| Compound | Symmetry | System | Functional | Remark | Result |
|---|---|---|---|---|---|
| orthorhombic perovskite potassium metaniobate | - | - | DFT (r2SCAN) | doubtful | mean distance to the nearest neighbour 2.073 Å |
| Hf₄AuAgAl₆ | C2/m, No. 12 | (001)-plane biaxial strain: +2%, cell clamped out of plane | DFT-PBEsol | - | mean distance to the nearest neighbour 2.788 Å; shortest distance from Ag to its first shell of neighbours 2.620 Å; longest distance from Ag to its first shell of neighbours 2.660 Å |
| Al₄NAsSb₂ | R3m, No. 160 | at the lattice parameters of Ga₄NAsSb₂ | DFT (LDA) | - | mean distance to the nearest neighbour 2.300 Å; mean distance from the Al site to its first shell of neighbours 2.393 Å |
| SrCaZrTiO6 | P-42c | +2% uniaxial strain along [001], other dimensions held | DFT (LDA) | - | mean distance to the nearest neighbour 2.082 Å; shortest distance from O to its first shell of neighbours 1.931 Å; longest distance from O to its first shell of neighbours 2.062 Å |